Simulation summary

Task: estimate the r2SCAN meta-GGA result for orthorhombic AlCuLa<sub>2</sub> (Imm2, No. 44).
Answer: spectral width of the hyperbolic regime 0.00 eV and average interband contribution to Im(ε) in the 800–2500 nm range 44